- Al3Cu2Ir (Cmmm, orthorhombic): WC electronic DOS in a window of about ±0.2 eV centered on the Fermi energy 0.243 states/eV per atom
- PbS4Sn3 (Cmmm, orthorhombic): r²SCAN mean atomic volume 25.0 Å3/atom
- Mg3Zn3S5Se (P3m1): r²SCAN hole effective mass (harmonic mean over directions) 0.470 m₀
- Rb4SeTe (R-3m), -1.2% biaxial strain in the (11-20) plane: GW (G0W0 from r2SCAN) computed band gap Eg 3.37 eV